DFT results

| crystal | space group | system | functional | formation energy of the donor in its ionized state for E_F at the bottom of the conduction band [eV] |
|---|---|---|---|---|
| NaB3 | #127 | point defect Mg_Na | derived from HSE06, and from a hydrogen-like model (on r2SCAN's band mass), and from the study of a defect (r2SCAN, against HSE06's band edges) | 1.72 |
| arsenopyrite-type FeSbS | - | point defect Co_Fe | derived from HSE06, and from the study of a defect (r2SCAN, against HSE06's band edges) | 0.49 |